Calculations on TaNb2TiCo8 (space group P3m1, trigonal) with SevenNet-0 (machine-learned potential) yield a frequency of the lowest Γ-point optical mode (negative values denote imaginary frequencies) of 55.11 cm-1.